Computed values

crystal, system, method, remark, B_VRH [GPa], GH [GPa]
"(Ga, Nb)-codoped t-Hf0.5Zr0.5O2 (P42/nmc) with dopants on 12.5% and 12.5% of cation sites, respectively", "σ = 0, single SQS configuration, Hf12Zr12Ga4Nb4O64", r2SCAN+rVV10, "not checked against measurements; the tetragonal cell is distorted, and is tetragonal only on average", 156, 45
cation-codoped polar orthorhombic HfO2 containing Lu (12.5% of cation sites) and Ta (12.5% of cation sites), "σ = 0, single SQS configuration, Hf24Lu4Ta4O64", HSE, not checked against measurements, 204, 111
"polar orthorhombic Pca21 phase of HfO2 in which yttrium replaces 6.25% of the cations, filling consecutive cation planes normal to c one at a time, and 1.56% of the oxygen atoms are removed for charge balance", unstrained Hf30Y2O63 supercell, DFT-LDA, not checked against measurements, 231, 111
polar orthorhombic (Pca21) ZrO2 with Lu on 18.8% of the cation sites and compensating vacancies on 4.69% of the O sites, "stress-free, one quasi-random Zr26Lu6O61 cell", r²SCAN, not checked against measurements; the polar phase is strongly distorted, 190, 82
polar orthorhombic (Pca21) HfO2 with N on 6.25% of the anion sites and compensating vacancies on 3.12% of the O sites, "stress-free, Hf32O58N4 cell", r²SCAN, not checked against measurements, 221, 107
HfO2 (polar orthorhombic Pca2₁) doped with Bi on 6.25% of the cation sublattice and charge-balanced by vacancies on 1.56% of O sites, "σ = 0, single SQS configuration, Hf30Bi2O63", GGA-PBEsol, not checked against measurements, 202, 102
monoclinic (P21/c) Hf0.5Zr0.5O2 with La on 6.25% and Sc on 6.25% of cation sites and compensating vacancies on 3.12% of O sites, "σ = 0, single SQS configuration, Hf14Zr14La2Sc2O62", r2SCAN+rVV10, not checked against measurements, 139, 80
ZrO2 (polar orthorhombic Pca2₁) doped with La on 6.25% of the cation sublattice and charge-balanced by vacancies on 1.56% of O sites, "σ = 0, single SQS configuration, Zr30La2O63", r²SCAN, not checked against measurements, 189, 94